Computed values

According to DFT-PBEsol, intermetallic Li4Na2HgPb in P4/mmm, No. 123 (remark: doubtful: the cell and its end members may not have kept one structure) has an alloy formation enthalpy from the Fm-3m parent compounds Li2NaPb and Li2NaHg of -1.782 meV per atom.